When Li2CaBaP2 (P-3m1, #164) is calculated with PBEsol, the Debye temperature (elastic) is 388.2 K.
When SrB2C2 (I4/mcm, #140) is calculated with r2SCAN, the Debye temperature (elastic) is 741.0 K.